| Compound | Symmetry | Case | Theory | Vacuum work function [eV] |
|---|---|---|---|---|
| YZnGa3(100) surface | #107 | film thickness 6.2 Å | HSE06 | 4.3 |